Computed values

- zircon-type hafnium orthosilicate, La_Hf-P_Si associate: HSE (remark: La_Hf–P_Si(-4) has rearranged away from the named sites; some electrons of La_Hf–P_Si(-4) may be the host's own; La_Hf–P_Si(-4) may not be converged) metastable (-4/-3) transition level above the valence band 6.19 eV, metastable (-4/-3) transition level below the conduction band 1.05 eV
- SrCaSiO4 (P21/m), (010) surface, ending in O over SrCaSiO2, from the bulk band edges: HSE IP 7.81 eV
- CaPd₃P(100) surface (Aea2, orthorhombic), P termination above 2 Pd: r²SCAN electron work function 5.28 eV
- cubic Laves phase HfCr₂(110) surface, half a plane of Cr termination above HfCr: r²SCAN scalar surface stress ½ Tr f (positive if tensile) -0.1 N/m